Simulation summary

With PBEsol, we obtain for Si: the Si(001) surface with 1 Al and 2 O added, structure b4cfdb an energy referenced to the starting point of -2.19 eV.
With DFT (r2SCAN), we obtain for SiC: 4H-SiC with 4 C and 1 H added, structure c54f9f an energy referenced to the starting point of -7.42 eV.